Formula; System; Functional; Remark; Isotropic ⁷⁵As hyperfine coupling a [MHz]; Axial ⁷⁵As hyperfine coupling b (A∥ = a + 2b) [MHz]
zinc-blende gallium arsenide; point defect As_i, charge 0, spin 1/2, about Cs symmetry, nucleus: As with 4 Ga at 2.44 to 2.48 Å, 3.24 Å from the atom with the most spin, mean of 2 alike; DD-PBE0 on HSE06 geometries; the isotropic part lacks core polarization; 132; 10.8